We ran r2SCAN+rVV10 on Rb₂Hg₃Sn₂S₈ [P2₁/c, No. 14] and found that its V_zz at the Rb nucleus is 1.86 ×10²¹ V/m², its (V_xx − V_yy)/V_zz at the Rb site is 0.39, its Rb NQCC (absolute value) is 6.01 MHz, its highest-frequency Rb NQR line is 3.08 MHz, its V_zz at the Sn nucleus is -7.19 ×10²¹ V/m² and its (V_xx − V_yy)/V_zz at the Sn site is 0.86.